First-principles data

Crystal, Symmetry, Case, Method, Remark, Result
gaseous SnMe3(NSi2H6), -, name: (disilylamido)trimethyltin, ωB97X-D3(BJ), -, Sn–C distance (center to ligand) 2.125 Å; tin–nitrogen distance 2.048 Å; C-Sn-C bond angle (min.) 112 degrees; max. bond angle C-Sn-C 113 degrees; minimum C-Sn-N angle 105 degrees; maximum C–Sn–N valence angle 107 degrees
MgO, Fm-3m, "N–vacancy complex (N_O–V_O), charge -1, atom: O with 6 Mg at 2.06 to 2.15 Å, 3.0 Å from the defect", HSE06 ΔSCF on r²SCAN geometries, such values missed their lab check, O 1s core-level binding energy shift from the defect-free crystal -0.63 eV
monoclinic HfO2, -, "F–F complex (F_O–F_i), charge +1, spin 1/2, on the O site with 3 Hf at a mean 2.08 Å, about C1 symmetry, nucleus: Hf with 6 O at 2.04 to 2.22 Å and 2 F at 2.22 to 2.43 Å, 2.21 Å from the atom with the most spin", HSE, "a lower, rearranged state exists; the isotropic part lacks core polarization", isotropic component of the ¹⁷⁷Hf hyperfine tensor -8.76 MHz; b(¹⁷⁷Hf) in A∥ = a + 2b 0.95 MHz
amorphous indium zinc oxide with an atomic In:Zn ratio of 1:5, -, "O atom (of a hydroxyl; neighbours Zn at 2.02 Å (which has 4 O), Zn at 2.04 Å (4 O), Zn at 2.20 Å (5 O); H at 0.972 Å; 0.97 Å from the defect) at interstitial H (charge +1; as a hydroxyl; nearest metals Zn at 2.4 Å, Zn at 2.4 Å, Zn at 2.6 Å, Zn at 2.7 Å and Zn at 2.7 Å)", r²SCAN, "not checked against measurements; a learned potential made the glass; without the cell's charged background, about 0.2 eV higher per unit of positive charge; with the core hole its sign may differ", initial-state O 1s core-level shift (CLS) from the mean O binding energy in the defect-free film 1.07 eV; initial-state O 1s core-level binding energy shift relative to the same atom in the defect-free structure 1.57 eV
amorphous oxide with a metal composition of In:Ga:Zn = 10:1:1, -, "O atom (bonded to 3 In and 1 Zn; 3.27 Å from the defect) at an O vacancy (charge 0; the missing O was bonded to 2 In and 1 Zn; nearest metals In at 1.7 Å, In at 1.9 Å, Zn at 2.1 Å, In at 3.4 Å and In at 3.5 Å)", r²SCAN, not checked against measurements; a learned potential made the glass; it may ionize in a larger cell; with the core hole its sign may differ, initial-state O 1s core-level shift (CLS) from the mean O binding energy in the defect-free film -0.57 eV; initial-state O 1s core-level binding energy shift relative to the same atom in the defect-free structure -0.01 eV
cyclo[CH2CH2CH2CH2CH] adsorbed on δ-phase Ni2Si(100) with Ni termination (axes b < a < c), -, -, r²SCAN+rVV10//rev-vdW-DF2, the same calculation in rev-vdW-DF2 missed its lab check, "E_f (vs. CH4(g), H2(g)) 3.59 eV"
bare Cu(111) slab, -, "H2 adsorbed on a full inhibitor layer of pivalic acid (bound by tBuCOOH → C5H9O2* + ½ H2; 3.4 per nm²), 1.48 nm² cell, gas at 10 Pa", transition-state theory on r²SCAN+rVV10, this method missed its lab check on layers' densities and losses, "lg θeq for molecular adsorption at 250 °C, with no reactions considered -7.8"
bare TiN(100), -, "C atom (bonded to 3 H and C) of intact adsorbed Si(nPr)Cl3, coverage 0.86 per nm²", PBEsol ΔSCF on r²SCAN+rVV10 geometries, "its lab check passed, but had no case like this; at best metastable, as a reacted form is lower; a bond of the surface opens; the hole is probably overscreened in this small cell", "C 1s binding energy (referenced to the Fermi level, calibrated to one measured line) 285.86 eV"